DFT results

DFT (PBEsol) predicts that NdTlS2 in R-3m has a maximum site-projected spin moment of 3.043 μB, a DOS within ~0.2 eV of E_F of 1.577 states/eV per atom, an average band velocity magnitude at E_F of 0.678 10⁵ m/s and an electron spin polarization in an energy window around E_F of 99.96 %. HSE06 hybrid DFT predicts that the (010) surface of La2CoMnO6 in P21/c (10.8 Å film) has a maximum site-projected spin moment of 2.815 μB. HISS gives Ba3Fe2PbO9 in P-3m1 a maximum site-projected spin moment of 3.825 μB. AM05+U gives LiRaFeF6 in P312 a maximum site-projected spin moment of 4.491 μB. r2SCAN meta-GGA gives Ba4MnTaO8 in Cmmm a maximum site-projected spin moment of 3.717 μB. DFT (PBEsol) gives the point defect Ge_{O} (site 3 of 3) in calcium metavanadate in C2/m (1 out of 18) (remark: doubtful: differences from other cells or methods may come from unequal k-meshes, smearings or other settings) a maximum site-projected spin moment of 0.923 μB. HISS gives PdNiF6 in R-3 a maximum site-projected spin moment of 1.815 μB. HSE12s predicts that a (010)-oriented Ba2RuO2Se2 surface in C2/m (film 10.0 angstroms in thickness) has a maximum site-projected spin moment of 1.458 μB.